First-principles data

crystal, case, theory, remark, "binding energy of the Mo 3d5/2 photoemission line (zero at the Fermi level, calibrated using one measured line) [eV]", ΔEB(Mo 3d5/2) relative to the substrate line [eV], initial-state Mo 3d5/2 chemical shift referenced to the substrate signal [eV], "Mo 3d5/2 XPS shift due to final-state effects, measured from the substrate's own peak [eV]"
bare (110)-oriented molybdenum surface, "surface Mo atom (bonded to 10 Mo, and to O of the adsorbate; 0.1 Å above the adsorbate-free surface's top heavy atom; one of 2 alike) beside reacted MoOCl4 (split into ClMoO (on Mo) and 3 × Cl (on Mo)), coverage = 0.89/nm2", r2SCAN ΔSCF on r2SCAN+rVV10 geometries, "its lab check passed, but had no case like this; other products may be lower", 227.91, 0.02, 0.14, -0.12